DFT results

[r²SCAN] HfPd9Si2 (space group P4/mmm): bulk modulus B = 192 GPa
[GGA-PBEsol] Pt2RhCoAl4 (space group Cmmm): bulk modulus B = 203 GPa